1. Cu3PTe4 [I-42m]: PET-MAD-S 1.6 (machine-learned potential) (remark: without LO-TO splitting) highest zone-center phonon 292 cm⁻¹
2. Hf3VO8 [R-3m]: PET-OMat-S (machine-learned potential) (remark: without LO-TO splitting) highest zone-center phonon 609 cm⁻¹
3. In5P2AsSb2 [I-4m2]: PET-OMAD-S+D3(BJ) (machine-learned potential) (remark: without LO-TO splitting) highest zone-center phonon 305 cm⁻¹
4. Ba2NbO4 [I4/mmm]: SevenNet-0 (machine-learned potential) (remark: without LO-TO splitting) highest zone-center phonon 482 cm⁻¹
5. C2H6N4Se2 [P21/c], pressurized to 1.5 GPa: HSE06+D3 (remark: without LO-TO splitting) highest zone-center phonon 3445 cm⁻¹
6. Hf4GaGeC2 [P-6m2]: PBEsol (remark: without LO-TO splitting) highest zone-center phonon 606 cm⁻¹
7. Ba2HfO4 [I4/mmm], +1% biaxial strain in the (110) plane: PBEsol (remark: without LO-TO splitting) highest zone-center phonon 544 cm⁻¹
8. Ti4FeAu [P4/mmm]: SevenNet-0 (machine-learned potential) (remark: without LO-TO splitting) highest zone-center phonon 258 cm⁻¹
9. KYIn2I6 [R3]: SevenNet-l3i5 (machine-learned potential) (remark: without LO-TO splitting) highest zone-center phonon 135 cm⁻¹
10. CrCu5P [P4/mmm]: MACE-MPA-0 (machine-learned potential) (remark: not the ground state; without LO-TO splitting) highest zone-center phonon 281 cm⁻¹
11. MgHg4SeTe4 [R3m]: PET-OMat-S+D3(BJ) (machine-learned potential) (remark: without LO-TO splitting) highest zone-center phonon 260 cm⁻¹
12. ReFe2Al [F-43m]: SevenNet-0 (machine-learned potential) (remark: without LO-TO splitting) highest zone-center phonon 357 cm⁻¹
13. TaNiAgAl [F-43m]: vdW-DF3-opt1 (remark: without LO-TO splitting) highest zone-center phonon 298 cm⁻¹
14. In6MoO12 [R-3]: PET-OMat-S (machine-learned potential) (remark: without LO-TO splitting) highest zone-center phonon 740 cm⁻¹
15. Sn2CdBr6 [P-31m]: LDA (remark: without LO-TO splitting) highest zone-center phonon 169 cm⁻¹
16. Pd5Ag2Te [I4mm]: PBEsol (remark: without LO-TO splitting) highest zone-center phonon 226 cm⁻¹